First-principles data

BSi2P (I-42d), Ga substituting for B, 1 in 10
functional: hybrid DFT (HSE06)
energy of substitution: 1.42 eV

La6CoTe2 (P31m), Ba substituting for La (13-fold site), 1 in 18
functional: PET-OMat-S (machine-learned potential)
energy of substitution: 0.42 eV

Hf5Bi4 (I4/m)
functional: DFT (r2SCAN)
a-axis lattice constant: 11.06 Å
c: 3.853 Å

AgSnBi (F-43m), neutral native Sn interstitial, 24-atom cell
functional: MGGAC
near-Fermi-level density of states (DOS, window half-width ≈ 0.4 eV): 0.373 states/eV per atom

MgIr2Sn2 (Pmmn), neutral Ir vacancy (8-fold site), 30-atom cell
functional: r2SCAN+SOC
near-Fermi-level density of states (DOS, window half-width ≈ 0.4 eV): 0.355 states/eV per atom

Au4InSb (F-43m)
functional: DFT (r2SCAN)
calculated energy gap: 0.00 eV

V11Fe (Immm), (0 0 1) face, 6.2 Å film
functional: DFT (PBEsol)
electron work function: 4.91 eV

Co5NiGa6 (Cmmm)
functional: DFT (r2SCAN)
near-Fermi-level density of states (DOS, window half-width ≈ 0.4 eV): 0.429 states/eV per atom
spin polarisation in the vicinity of the Fermi level: 16.56 %
maximum local spin moment: 0.779 μ_B